Calculated properties

Formula & Symmetry & System & Theory & Remark & Result \\
\hline
CaAg$_{5}$F$_{8}$ & I$\bar{4}$ & copper at the silver position (4-fold site), site fraction 1/10 & WC & - & density of states within about 0.4 eV of the Fermi energy 0.294 states/eV per atom \\
Ta2Cu3 & I4/mmm & Zn substituting for Cu (next to 8 Cu and 4 Ta), 1 in 15 & MS-B86bl & - & density of states within about 0.4 eV of the Fermi energy 0.755 states/eV per atom \\
Mg5Se3STe & Cm & - & PET-OMAD-S (machine-learned potential) & - & atomic volume 20.8 Å³/atom \\
BaCaIr2N2 & P-4m2 & neutral Ir interstitial, 24-atom cell, from the pure elements & TM & doubtful: it includes the strain energy of another functional's geometry & E$_{f}$ 3.46 eV \\
CoS$_{2}$Cl$_{2}$ (001) surface & C2/m & 20.9 Å thick layer & LDA & - & computed band-gap energy 0.00 eV \\
ZrGaSe & P4/nmm & S substituting for Se, 1 in 8 & GAM & - & substitutional energy -0.36 eV \\
Nb$_{10}$LiGa$_{7}$ & Cm & pair in the far arrangement & MACE-MPA-0 (machine-learned potential) & doubtful: the cells may differ in a second way, such as a distortion that only some of them made, so their differences needn't come from the stated change & pair interaction energy E$_{int}$ (negative values indicate attraction) -0.743 eV \\
Ti$_{6}$BSb$_{2}$ & P$\bar{6}$2m & - & MS1 & - & density of states within about 0.4 eV of the Fermi energy 0.588 states/eV per atom \\